DFT results

1. Co3NiCu8 (space group P3m1): r²SCAN (remark: the magnetic order is undecided) largest atomic moment 2.00 μB, magnetisation 0.54 T
2. Pd2Cu3Hg2 (space group I4mm), (110) surface: r²SCAN surface energy 1.1 J/m²